Simulation summary

Ta$_4$W (No. 87) / WC / DOS near E$_F$ (about ±0.2 eV) 1.076 states/eV per atom
Mo8Ni (I4/mmm) / OFR2 / DOS near E$_F$ (about ±0.2 eV) 1.054 states/eV per atom
A15 V$_3$Al / DFT-LDA / DOS near E$_F$ (about ±0.2 eV) 1.928 states/eV per atom
NaFeP (No. 129) / rSCAN / DOS near E$_F$ (about ±0.2 eV) 0.365 states/eV per atom
DyCuNiGe$_2$ (No. 119), -4.5% [100] uniaxial strain / PBEsol+U+SOC / DOS near E$_F$ (about ±0.2 eV) 0.421 states/eV per atom / largest local spin magnetic moment μ$_{spin}$ 4.877 μB / largest orbital moment magnitude on any atom 1.258 μB
Ba$_2$PtFeZn$_6$ (No. 225), at p = 2 GPa / GGA-PBEsol / DOS near E$_F$ (about ±0.2 eV) 0.511 states/eV per atom
NbW (Amm2) / GGA-PBEsol / DOS near E$_F$ (about ±0.2 eV) 0.615 states/eV per atom
La4As2SSe2 (C2/m), +2% uniaxial strain along [010], other dimensions held / GGA-PBEsol / DOS near E$_F$ (about ±0.2 eV) 0.376 states/eV per atom / E$_{strain}$ 3.088 meV per atom / uniaxial stress (+ tensile, − compressive) 1.845 GPa
LuAlC (No. 63), in the YAlC lattice / HSE / DOS near E$_F$ (about ±0.2 eV) 0.084 states/eV per atom
In$_2$CuTiS$_4$ (No. 38) / r²SCAN / DOS near E$_F$ (about ±0.2 eV) 0.592 states/eV per atom
Cu2ZnSi2 (C2/m), +1% biaxial strain in the (001) plane / HSEsol / DOS near E$_F$ (about ±0.2 eV) 0.233 states/eV per atom / mean in-plane stress (negative in compression) 1.787 GPa
Au$_2$Al (No. 194) / PBEsol+SOC / DOS near E$_F$ (about ±0.2 eV) 0.237 states/eV per atom
Sc$_3$NiZn$_2$ (No. 164), in the Sc$_3$PtZn$_2$ lattice / GGA-PBEsol / DOS near E$_F$ (about ±0.2 eV) 0.720 states/eV per atom
ScPdSn$_2$ (No. 129) / optPBE-vdW / DOS near E$_F$ (about ±0.2 eV) 0.558 states/eV per atom
CrMoC$_2$ (No. 187) / DFT-LDA / DOS near E$_F$ (about ±0.2 eV) 0.262 states/eV per atom / average electron speed at the Fermi level 4.419 10⁵ m/s
ordered Hf$_{0.75}$Zr$_{0.25}$P (No. 156) / BEEF-vdW / DOS near E$_F$ (about ±0.2 eV) 0.275 states/eV per atom